{"formula": "germanium atom replacing aluminum at the Σ3 [11̄0](111) symmetric tilt grain boundary in NiAl of CsCl type", "case": "lowest-energy site, one solute atom per 0.57 nm²", "xc": "r2SCAN meta-GGA", "smallest Ge-Ni spacing around the Ge solute [angstrom]": 2.37, "smallest Ge-Al spacing around the Ge solute [angstrom]": 2.93, "Q_Bader(Ge solute) [e]": -0.06, "volume of the Voronoi polyhedron around the Ge solute [Å³]": 12.6}